Computed values

optB88-vdW gives PtNiGe (space group Pmn2₁) a ΔHf of -0.21 eV/atom.
r²SCAN gives CdZn2In2O6 (space group R3m) (remark: doubtful: it includes the strain energy of another functional's geometry) a ΔHf of -1.59 eV/atom.
r²SCAN gives ordered Ta₀.₅Nb₀.₅P (space group P3m1) (remark: doubtful: it includes the strain energy of another functional's geometry) a ΔHf of -0.20 eV/atom.
PBEsol predicts that Zn₆GaAl₃O₁₂ (space group Cm) has a ΔHf of -2.03 eV/atom.
SevenNet-0 (machine-learned potential) predicts that ordered In₀.₆₂₅Al₀.₃₇₅P (space group R3m) (25% unlike-species pairs, R3m ordering) has a ΔHf of -0.35 eV/atom.
vdW-DF2 predicts that AlTaO4 (space group I-4m2) has a ΔHf of -3.20 eV/atom.
PBE predicts that CdIn₂Se₂Te₂ (space group Ama2) has a ΔHf of -0.46 eV/atom.
As measured, ZrO2 (phase not stated) has a formation enthalpy of -1101.3 kJ/mol (298 K). SevenNet-l3i5 (machine-learned potential) predicts that cubic ZrO₂ (space group Fm3̄m) has a ΔHf of -3.28 eV/atom.
PBEsol gives TiSiO₄ (space group P6₃mc) a ΔHf of -2.87 eV/atom.
PBE predicts that Sm₃Co₄Si₁₆ (space group I4/mmm) has a ΔHf of -0.35 eV/atom.
PBEsol gives Ni3Sb2PBr (space group C2) a ΔHf of -0.17 eV/atom.
PBEsol gives ordered W₀.₅Mo₀.₅O₃ (space group Pmm2) a ΔHf of -2.10 eV/atom.